First-principles data

Within DFT (r2SCAN), TaSi4N7 (P63mc) is found to have a magnetic moment of 0.0 μ_B/atom. CaPm31N31S (#2) was studied in DFT (r2SCAN), where its ρ equals 7.74 g/cm³ and its energy relative to competing phases equals 27 meV/atom. Within DFT (r2SCAN), the (001) surface of FeTiN2 (Pmma) is found to have a r2SCAN-calculated fluorine adsorption energy ΔE_F of -1.07 eV. BiMgTaO6 (#102) was studied in G₀W₀@r2SCAN, where its computed electronic energy gap Eg in the G0W0 approximation equals 2.89 eV.